First-principles data

Crystal & System & Functional & Remark & Result \\
\hline
bare TiN(100) & C atom (in C4H12HfN2; bonded to 3 H and N; C-N 1.44 Å) of the adsorbed product of the step Hf(NMe2)3* → Hf(NMe2)2* + NMe2* (earlier: Hf(NMe2)4 dissociates at its bond to NMe2), coverage 0.86 per nm² & r2SCAN+rVV10 & the program warned about the relaxation's electronic state; the product may have lower forms & shortest bond length C-H 1.09 Å; longest bond length C-H 1.10 Å; height above the adsorbate-free surface's top heavy atom 3.7 Å \\
bare, unpassivated (-111) surface of the monoclinic polymorph of HfO$_{2}$ & C atom (in C3H5O2; bonded to 2 H and 2 C) of reacted EtCOOH (split into C3H5O2 (on Hf) and H (on O)), coverage 0.76 per nm² & r2SCAN+rVV10 & other products may be lower & shortest bond length C-H 1.09 Å; longest bond length C-H 1.10 Å; shortest bond length C-C 1.50 Å; longest bond length C-C 1.52 Å; height above the adsorbate-free surface's top heavy atom 2.6 Å \\